amorphous HfO2 with 6.7 OH per nm², reaction O-H* + Hf(NMe2)4 → O-Hf(NMe2)3* + HNMe2 (Hf(NMe2)4 = tetrakis(dimethylamido)hafnium) at a full inhibitor layer of (3-aminopropyl)triethoxysilane (bound by APTES + H* → SiC7H18NO2* + C2H6O; 1.7 per nm²), less one molecule per cell,, 1.19 nm² cell
functional: r²SCAN+rVV10
remark: one patch of a glass that a learned potential made; the reference layer relaxed to a lower form
reacting H-N distance at the transition state: 1.43 Å
reacting Hf-O distance at the transition state: 2.15 Å
reacting O-H distance at the transition state: 1.13 Å
reacting Hf-N distance at the transition state: 2.24 Å